{"formula": "KBa2Nb3O9", "sg": "P-3m1", "case": "neutral O vacancy (site 1 of 2), 30-atom cell, from the pure elements", "xc": "PBEsol", "defect formation energy [eV]": 6.56}
{"formula": "Mg₂TiGeO₆", "sg": "R3, rhombohedral", "case": "neutral oxygen vacancy (site 1 of 2), 40-atom supercell, referenced to the pure elements", "xc": "r²SCAN", "remark": "doubtful: it includes the strain energy of another functional's geometry", "defect formation energy [eV]": 4.99}
{"formula": "HfMoN2O2", "sg": "C2/m", "case": "(110) surface, 11.2 Å film", "xc": "WC", "ionization potential [eV]": 5.98}
{"formula": "lithium oxide", "sg": "Fm3̄m, cubic", "case": "(111) surface plane, 13.4 Å thick", "xc": "HSE06@PBE", "ionization potential [eV]": 5.22}